Computed values

## Mg15AuHf8O32 [P1]
r2SCAN results
remark: the magnetic order is undecided
highest magnetic moment on any atom: 0.36 μB
net magnetization: 0.02 T
FM stabilisation energy against the most favourable competing order: 0.0 meV per magnetic atom

## Cu7PtP8N16 [I-4]
B3LYP results
highest magnetic moment on any atom: 0.54 μB
net magnetization: 0.00 T
FM stabilisation energy against the most favourable competing order: -3 meV per magnetic atom